formula & symmetry & case & theory & remark & result \\
\hline
wurtzite GaN & - & gallium-site iron, charge 0, spin 5/2, about C3v symmetry, nucleus: Ga with 4 N at 1.95 to 1.96 Å, 5.19 Å from the atom with the most spin & DD-PBE0 on HSE06 geometries & - & ⁶⁹Ga quadrupole coupling constant 2.59 MHz; Voronoi spin population of the atom 0.000 electrons \\
β-Ga2O3 & C2/m & F on O's site next to N on O's site, charge +1, spin 1/2, on the O site with 3 Ga at a mean 1.91 Å and the O site with 3 Ga at a mean 1.87 Å, about C1 symmetry, nucleus: Ga with 1 N at 1.93 Å and 4 O at 1.94 to 2.08 Å, 1.93 Å from the atom with the most spin & DFT-HSE06 & the sign means little, as η is near 1 & ⁶⁹Ga quadrupole coupling constant -38.3 MHz; electric field gradient asymmetry parameter 0.90 \\